Simulation summary

InLa2Pt3Sn4 in P-4m2 by r2SCAN => reflectance at 450 nm 50 %, reflectance at 550 nm 53 %, reflectance at 633 nm 49 %, reflectance at 650 nm 49 %
Al6BaZn2 in P4/mmm by r2SCAN => reflectance at 450 nm 81 %, reflectance at 550 nm 79 %, reflectance at 633 nm 77 %, reflectance at 650 nm 77 %
BiGaPd5 in P4/mmm by r2SCAN => reflectance at 450 nm 60 %, reflectance at 550 nm 66 %, reflectance at 633 nm 68 %, reflectance at 650 nm 69 %
Sn2TaNbTe4 in P-6m2 by r2SCAN+rVV10 => reflectance at 450 nm 42 %, reflectance at 550 nm 41 %, reflectance at 633 nm 46 %, reflectance at 650 nm 47 %